Simulation summary

Compound, Case, Theory, Remark, Result
free-standing (010) slab of polar orthorhombic (Pca21) Hf₀.₅Zr₀.₅O₂ with 6 cation layers, "polar axis c, Hf and Zr in alternate planes, 2×1 cell, bare, doped with 1 Ti for Hf per 53 Å² cell, dopants in the second cation layer", r2SCAN on r2SCAN+rVV10 geometries, not checked against measurements, solution energy relative to rutile TiO₂ and monoclinic HfO₂ -0.335 eV per Ti; doping-induced change in the vacuum level difference (dopant-side surface minus opposite surface) -0.18 eV
free-standing (101) slab of tetragonal (P42/nmc) HfO₂ with 6 cation layers, "indexed on a 3.6 × 3.6 × 5.2 Å cell, with 2 H2O taken up on each face, doped with 1 Ti for Hf per 45 Å² cell, dopants in the second cation layer at the face with the lower vacuum level before doping", r2SCAN+rVV10, not checked against measurements; the doped film is only metastable, solution energy relative to rutile TiO₂ and monoclinic HfO₂ -0.015 eV per Ti